Calculated properties

Calculations on the (10$\bar{1}$0) face of In$_6$Sn in #148 (slab thickness = 8.1 Å) with GGA-PBEsol yield a mean distance to the nearest neighbour of 3.128 Å, a distance between the film's outermost nuclei of 6.697 Å and a shortest distance between two atoms of 3.050 Å.
Calculations on the (11$\bar{2}$0) face of CaZrP$_2$ in #160 (slab thickness = 7.6 Å) with r2SCAN meta-GGA yield a mean distance to the nearest neighbour of 2.593 Å, a distance between the film's outermost nuclei of 5.991 Å and a shortest distance between two atoms of 2.479 Å.
With r2SCAN meta-GGA, we obtain for the (001) face of SrMg$_2$Ag in #63 (slab thickness = 8.4 Å) a mean distance to the nearest neighbour of 2.907 Å, a distance between the film's outermost nuclei of 7.195 Å and a shortest distance between two atoms of 2.770 Å.
With GGA-PBEsol, we obtain for the (010) surface of SnGe4Te5 in Cm (6.3 Å film) a mean distance to the nearest neighbour of 2.703 Å, a distance between the film's outermost nuclei of 4.291 Å and a shortest distance between two atoms of 2.563 Å.
With r2SCAN+D3(BJ), we obtain for a two-dimensional structure of Pt$_2$STe$_3$ in #12 (1 layer thick) a mean distance to the nearest neighbour of 2.546 Å, a height between the outermost atoms of 3.531 Å, a lattice constant a of 3.851 Å and a lattice constant b of 13.23 Å.
Calculations on a two-dimensional structure of HfZr$_3$S$_8$ in #166 (1 layer thick) with HSE06+D3 yield a mean distance to the nearest neighbour of 2.545 Å, a height between the outermost atoms of 2.883 Å and a lattice constant a of 7.310 Å.
Calculations on the (110) face of WRhPt in #107 (slab thickness = 7.8 Å) with r2SCAN meta-GGA yield a mean distance to the nearest neighbour of 2.612 Å, a distance between the film's outermost nuclei of 5.866 Å and a shortest distance between two atoms of 2.542 Å.
With r2SCAN+D3(BJ), we obtain for a two-dimensional structure of Zr$_2$Sn$_3$S$_5$Se$_5$ in #8 (1 layer thick) a mean distance to the nearest neighbour of 2.598 Å, a height between the outermost atoms of 3.360 Å, a lattice constant a of 3.738 Å and a lattice constant b of 32.58 Å.